| formula | space group | system | theory | remark | result |
|---|---|---|---|---|---|
| triclinic Ca3Pt4Zn7 | P-1, #2 | point defect Ta_{Ca} (18-fold site), 1 of 6 replaced | hybrid DFT (HSE06) | - | average DOS within approximately ±0.4 eV of the Fermi level 0.322 states/eV per atom |
| rhombohedral Y8C3NS4 | R-3m, #166 | point defect Cl_{S} (site 2 of 2), 1 of 8 replaced | hybrid DFT (HSE06) | - | average DOS within approximately ±0.4 eV of the Fermi level 0.161 states/eV per atom |
| Sc4Pt2PdCu | R-3m | Ag substituting for Pt, 1 in 8 | DFT (PBEsol) | - | average DOS within approximately ±0.4 eV of the Fermi level 0.689 states/eV per atom |
| orthorhombic YNiIn2 | Cmcm, #63 | - | DFT (PBEsol) | - | average DOS within approximately ±0.4 eV of the Fermi level 0.483 states/eV per atom; GH 45.24 GPa; E_VRH 116.6 GPa; Poisson's ratio (Voigt–Reuss–Hill average) 0.288; longitudinal sound velocity vl (polycrystalline) 4.412 km s⁻¹; shear sound speed (polycrystalline) 2.406 km s⁻¹ |
| Ba2Zn4Ga3Si | P-4m2 | neutral Zn vacancy (site 3 of 3), 30-atom cell | DFT (PBEsol) | - | average DOS within approximately ±0.4 eV of the Fermi level 0.482 states/eV per atom |
| Zr2AuAl2 | P4/mbm | Ag substituting for Au, 1 in 8 | DFT (PBEsol) | - | average DOS within approximately ±0.4 eV of the Fermi level 0.443 states/eV per atom |
| tetragonal FeNi4Zn3 | P4/mmm, #123 | point defect Pt_{Ni} (next to 4 Ni and 8 Zn), 25% Pt substitution | DFT-LDA | - | average DOS within approximately ±0.4 eV of the Fermi level 0.580 states/eV per atom; spin polarization near the Fermi level -30.03 %; total magnetic moment per cell 3.136 μ_B; largest atomic spin magnetic moment 2.427 μ_B |
| cubic nickel disilicide | Fm-3m, #225 | - | r²SCAN+SOC | - | average DOS within approximately ±0.4 eV of the Fermi level 0.283 states/eV per atom |
| tetragonal Zr3Co2Zn | P4/mmm, #123 | point defect V_{Zn}⁰, simulation box of 24 atoms | DFT (r2SCAN) | doubtful: the cells may be in different spin or electronic states, so their differences needn't come from the stated change | average DOS within approximately ±0.4 eV of the Fermi level 0.689 states/eV per atom; total magnetic moment per cell 8.299 μ_B |
| fluorite-type AuIn2 | - | point defect Ge_{In}, 1 of 16 replaced | DFT (r2SCAN) | - | average DOS within approximately ±0.4 eV of the Fermi level 0.318 states/eV per atom |
| Sn3Ge7C2 | Cm | - | hybrid DFT (HSE06) | - | average DOS within approximately ±0.4 eV of the Fermi level 0.108 states/eV per atom |
| orthorhombic Au7AgIn6Sn2 | Pmm2, #25 | - | optB88-vdW | - | average DOS within approximately ±0.4 eV of the Fermi level 0.333 states/eV per atom |